Simulation summary

When α-Al4SiC4 is calculated with r2SCAN, the G is 136 GPa and the Young modulus is 325 GPa.